Calculated properties

r2SCAN gives NaCl (common salt) (Fm-3m) (sheared along [110] on (001), cell otherwise free to relax) a distance between the Na-Cl neighbours that the load stretches most (at 0% shear strain) of 2.799 Å, a distance between the Na-Cl neighbours that the load stretches most (at 1.4% shear strain) of 2.799 Å, a distance between the Na-Cl neighbours that the load stretches most (at 3.5% shear strain) of 2.801 Å, a distance between the Na-Cl neighbours that the load stretches most (at 7% shear strain) of 2.807 Å, a distance between the Na-Cl neighbours that the load stretches most (at 10.5% shear strain) of 2.818 Å and a distance between the Na-Cl neighbours that the load stretches most (at 14% shear strain) of 2.833 Å. r2SCAN+rVV10//rev-vdW-DF2 gives the dissociation of adsorbed SiHCl<sub>3</sub> into adsorbed SiCl<sub>3</sub> and H on CO-precovered Co/Si-terminated CoSi(100) (3.4 CO/nm²) (slab cell with a surface area of 1.17 nm²) (remark: the same calculation in rev-vdW-DF2 missed its lab check on clean surfaces' barriers; an adsorbed state may be short-lived; an earlier saddle may be higher; the slab's lower magnetic state isn't used) an activation barrier from the adsorbed reactant of 0.52 eV. LAK on r2SCAN geometries gives 4H-SiC (P63mc) with Sb on 0.781% of the C sites (3.8×10²⁰ cm⁻³) (periodic array of neutral dopants, site beside 4 Si (hexagonal), at the undoped r2SCAN lattice, site symmetry 3m, no spin-orbit coupling) (remark: not checked against measurements; another form is close in energy, and other methods may prefer it; its carriers are neither clearly free nor bound) a shift on doping of the lowest level into which the conduction band edge splits of -0.325 eV, a spectral weight of the lowest level into which the conduction band edge splits of 20 %, a shift on doping of the second-lowest level into which the conduction band edge splits of -0.047 eV, a spectral weight of the second-lowest level into which the conduction band edge splits of 8 %, a shift on doping of the third-lowest level into which the conduction band edge splits of -0.003 eV and a spectral weight of the third-lowest level into which the conduction band edge splits of 66 %. DD-PBE0 on HSE06 geometries gives an Ag-for-Zr substitution in monoclinic zirconium(IV) oxide (P2<sub>1</sub>/c) (charge 0, spin 1/2, about C1 symmetry, nucleus: Zr with 7 O at 2.05 to 2.29 Å, 2.12 Å from the atom with the most spin) (remark: a lower, rearranged state exists; the isotropic part lacks core polarization) an axial ⁹¹Zr hyperfine coupling b (A∥ = a + 2b) of 0.60 MHz. transition-state theory with Eckart tunneling on PW6B95-D3(BJ)//ωB97X-D3(BJ) gives the gas-phase abstraction Ti(CH3CH(CH3)O)4 + OH → Ti(CH3CH(CH2)O)(CH3CH(CH3)O)3 + H2O (remark: not checked against measurements; overstated, as the saddle lies below the reactants) a log10 of the rate constant in cm³ molecule⁻¹ s⁻¹ (100 °C, high-pressure limit) of -10.5, a log10 of the rate constant in cm³ molecule⁻¹ s⁻¹ (200 °C, high-pressure limit) of -11.1, a log10 of the rate constant in cm³ molecule⁻¹ s⁻¹ (300 °C, high-pressure limit) of -11.5 and a log10 of the rate constant in cm³ molecule⁻¹ s⁻¹ (400 °C, high-pressure limit) of -11.8. HSE06 predicts that a H interstitial paired with a Nb-for-Hf substitution in monoclinic hafnium(IV) oxide (charge +1, spin 1/2, about C1 symmetry, nucleus: Hf with 7 O at 2.04 to 2.24 Å, 3.38 Å from the atom with the most spin) has a net spin on the atom (in its Voronoi cell) of 0.006 electrons and a net d spin on the atom (in its PAW sphere) of 0.004 electrons. r2SCAN predicts that F-43m InSb containing 4.5×10²⁰ cm⁻³ of Ge_Sb defects (3.12% of Sb sites) (periodic doping, neutral charge state, lattice vectors held at pristine r2SCAN+rVV10 values, SOC off) (remark: not checked against measurements) has a Fermi level below the valence band edge (undoped host with as many holes in jellium) of 0.199 eV. G0W0@ωB97X-D3(BJ)//ωB97X-D3(BJ) gives gaseous CoCp(CO) (name: carbonyl(cyclopentadienyl)cobalt) (remark: not checked against measurements) a binding energy of occupied level 19 (counted from the highest, with levels of like energy grouped) of 17.5 eV, a binding energy of occupied level 20 (counted from the highest, with levels of like energy grouped) of 17.9 eV, a binding energy of occupied level 21 (counted from the highest, with levels of like energy grouped) of 18.9 eV, a binding energy of occupied level 22 (counted from the highest, with levels of like energy grouped) of 22.4 eV, a binding energy of occupied level 23 (counted from the highest, with levels of like energy grouped) of 26.9 eV and a binding energy of occupied level 24 (counted from the highest, with levels of like energy grouped) of 34.7 eV.